* ScZrPt2Sn2 [R3m]: DFT-r2SCAN imaginary part of the interband dielectric function at 0.5 eV 29, imaginary part of the interband dielectric function at 0.75 eV 13, imaginary part of the interband dielectric function at 1 eV 6.1, imaginary part of the interband dielectric function at 1.25 eV 3.4, imaginary part of the interband dielectric function at 1.5 eV 2.4, imaginary part of the interband dielectric function at 2 eV 2.2
* yttrium scandium copper silicide YScCu2Si2 [P-3m1, trigonal]: DFT-r2SCAN imaginary part of the interband dielectric function at 3 eV 8.3, imaginary part of the interband dielectric function at 5 eV 10